crystal, symmetry, method, "electrons per atom (filled shells, Ta 5d)", "band centre from the Fermi level (filled shells, Ta 5d) [eV]", "electrons per atom (filled shells, Fe 3d)", "band centre from the Fermi level (filled shells, Fe 3d) [eV]"
Ta4Fe3, #191, r2SCAN, 4.1, -2.34, 6.7, -2.44